{"compound": "AlHMe2 adsorbed on bare W(110)", "system": "non-dissociative adsorption, θ = 0.88 nm⁻²", "method": "r2SCAN+rVV10", "remark": "at best metastable, as a reacted form is lower in r2SCAN+rVV10", "surface deformation energy [eV]": 0.29, "adsorbate deformation energy [eV]": 1.54, "interaction energy of the strained adsorbate and surface in the distortion/interaction analysis [eV]": -4.93, "dispersion component of the adsorption energy from the nonlocal correlation functional [eV]": -0.42}
{"compound": "Si-O bond cleavage in SiH3-OH by HF in aqueous solution", "system": "extra explicit waters: 3, etchant: 1 M, mechanism: associative", "method": "LC-ωPBE-D3(BJ)/SMD//B3LYP-D4", "remark": "this method missed its lab check; no saddle was found, so a constrained structure stands in for it", "Gibbs free energy of TS3 (Si-O bond cleavage) relative to the separated reactants at 25 °C [kJ/mol]": 14.4}
{"compound": "gas-phase reaction Se(OMe)2 + NH3 → Se(NH2)(OMe) + MeOH", "method": "ωB97M(2)//PBE0-D3(BJ)", "remark": "not checked against measurements", "enthalpy change of the reaction at 298 K [kJ/mol]": -2.1}
{"compound": "reaction of the OH⁻ anion with Ga(OH)2(H2O)–AsH2 (model compound for GaAs) that cleaves the Ga–As linkage in water", "system": "6 additional explicit water molecules, 1 M etchant, hydrolysis", "method": "ωB97M-V/C-PCM//B3LYP-D4", "remark": "this method missed its lab check; includes the metal's uptake of water; the metal may hold too few waters", "ΔG(separated reactants → reactant complex) at 25 °C [kJ/mol]": -69.6, "Gibbs energy of the intermediate relative to the separated reactants (with the bond broken and no new group other than water on the metal, 25 °C) [kJ/mol]": 8.5, "G_rel of the 2nd TS (H transfer, 25 °C, reference: reactants at infinite separation) [kJ/mol]": 8.7, "relative free energy of the product complex (PC) at 25 °C, with the sum of the isolated reactants set to zero [kJ/mol]": -57.9}